Calculated properties

The dilute point defect B_Si in diiron silicide in No. 164 was studied in DFT-r2SCAN, where its solution energy E_sol at solute saturation equals 1.92 eV and its solute relaxation volume equals -2.6 Å³ per solute atom.